First-principles data

* C1 Si3 [C2/m], +0.75% biaxial strain in the (001) plane: GFN1-xTB (tight binding) electronic density of states near the Fermi level (within about 0.2 eV) 0.324 states/eV per atom, energy relative to the unstrained structure 0.964 meV per atom, direction-averaged in-plane stress σip (positive for tension) 1.286 GPa